DFT results

We ran r2SCAN ΔSCF on r2SCAN+rVV10 geometries on an O atom (bonded to C and Al; accepting an H bond from N) of intact adsorbed AlMe2(OiPr) on TiN(111) with a complete NH monolayer at the would-be N positions (1.08 nm⁻² coverage) (remark: not checked against measurements; an idealized termination) and found that its initial-state part of the O 1s shift (relative to O bonded to C and Al in gaseous AlMe2(OiPr), after adding the adsorbate-free surface's work function) is -1.49 eV.